amorphous In-Ga-Zn-O (In:Ga:Zn = 1:3:6), O atom (bonded to 4 Zn; 3.35 Å from the defect) at an O vacancy holding one H (charge +1; as H on metal; the missing O was bonded to 1 Ga and 2 Zn; nearest metals Zn at 1.8 Å, Ga at 1.8 Å, Ga at 2.8 Å, Zn at 2.9 Å and Zn at 3.4 Å) by r2SCAN meta-GGA (remark: not checked against measurements; a learned potential made the glass; without the cell's charged background, about 0.2 eV higher per unit of positive charge; with the core hole its sign may differ) → O 1s binding energy shift without final-state effects, relative to the O average in the defect-free film 0.06 eV, initial-state chemical shift of the O 1s XPS binding energy from the same atom's defect-free value -0.01 eV
amorphous In-Ga-Zn-O (In:Ga:Zn = 1:2:1), O atom (neighbours Ga at 1.84 Å (which has 4 O), Ga at 1.88 Å (5 O), In at 2.18 Å (5 O)), undefected host, quenched structure no. 5 by r2SCAN meta-GGA (remark: not checked against measurements; a learned potential made the glass) → O 1s binding energy shift without final-state effects, relative to the O average in the defect-free film 0.08 eV